Calculated properties

Compound, Space group, Case, Method, Remark, Result
"thermal ALD of TaSi2 on Si-terminated TaSi2(10-12) from TaH3Cp2, then SiH4, then H2", -, "doses: 10 Pa for 2 s then 100 Pa for 10 s then 100 Pa for 10 s, with 5 s purges", a mean-field microkinetic model on optB88-vdW//rev-vdW-DF2 (worse than guessing on published processes), "this model missed its lab check; the model has no sink for the precursor's carbon, so any that stays limits growth; saturation is unsure, as dense layers rebuild the surface; no growth of TaSi2, with solid SiC favoured; that may be false, as this functional puts deposition too far uphill", "net GPC (Si, 400 °C) 0.00 atoms/nm²; net GPC (Ta, 400 °C) 0.00 atoms/nm²"
gas-phase conversion of MoI₄ to MoClI₃ via protonolysis by HCl with release of HI, -, -, ωB97X-D3(BJ), -, reacting Mo-I bond length in reactant 1 2.53 angstrom; MBO(Mo–I) for the reacting bond in the first reactant 1.28; q_Hirshfeld(Mo) in the first reactant 0.34 e; H–Cl interatomic distance for the bond undergoing reaction in the second reactant 1.28 angstrom; Mayer bond index for the H-Cl bond that reacts in the second reactant 0.99
AlH3(N(CH3)3) adsorbed on Mo(110) precovered with 2.3 acac per nm², -, "1.75 nm² cell, acac: acetylacetonate", rev-vdW-DF2, it may split as it lands; the layer has a lower arrangement that the search missed, net Bader charge of the adsorbate 0.00 e; work function shift upon adsorption -0.83 eV; highest harmonic wavenumber of the adsorbate 3062 cm^-1
"Pd(111) surface carrying 3.8 adsorbed fluorine atoms per nm², with no termination before adsorption", -, "reaction HF(g) → F(surface) + 1/2 H2(g), cell area 0.79 nm²", r2SCAN+rVV10, this method missed its lab check; its electronic state is in doubt; r2SCAN+rVV10's magnetism here may be an artefact, "cumulative average reaction energy up to this coverage, starting from zero 0.29 eV"
wurtzite aluminum nitride, "P6₃mc, no. 186", "complex of an oxygen-for-nitrogen substitution and a zinc-for-aluminum substitution (O_{N}–Zn_{Al}), charge +1, spin 1/2, about Cs symmetry, nucleus: N with 4 Al at 1.88 to 1.90 Å, 2.96 Å from the atom with the most spin", DD-PBE0 on HSE06 geometries, -, a_iso(¹⁴N) 2.06 MHz; axial part b of the ¹⁴N hyperfine interaction (A∥ = a_iso + 2b) 2.67 MHz; CQ(¹⁴N) 0.37 MHz; site spin magnetisation (Voronoi-cell integration) 0.047 electrons
amorphous In-Zn oxide (In:Zn = 2:1), -, "O atom (bonded to 3 In; to 4 In without the defect; 3.48 Å from the defect) at an O vacancy holding one H (charge -1; as H on metal; the missing O was bonded to 2 In and 1 Zn; nearest metals In at 1.4 Å, In at 2.0 Å, Zn at 3.1 Å, Zn at 3.2 Å and In at 3.7 Å)", LAK on r2SCAN geometries, "such values missed their lab check; a learned potential made the glass; metals trap two of the electrons, and in HSE06 such forms are almost never as stable as charge +1; includes a lasting rearrangement of the glass", ¹⁷O quadrupolar coupling constant C_Q 4.78 MHz
gaseous ZnEt, -, name: ethylzinc, binary-encounter-Bethe (BEB) theory on G0W0 levels//ωB97X-D3(BJ), not checked against measurements, electron ionization (EI) cross-section peak energy 73 eV
4H-SiC, P63mc, "Be on Si's site next to N on C's site, 4H polytype, charge 0, spin 1/2, on the hexagonal site of C and the hexagonal site of Si, about Cs symmetry, nucleus: Si with 4 C at 1.86 to 1.91 Å, 1.86 Å from the atom with the most spin, mean of 2 alike", r2SCAN on HSE06 geometries, -, site spin magnetisation (Voronoi-cell integration) 0.004 electrons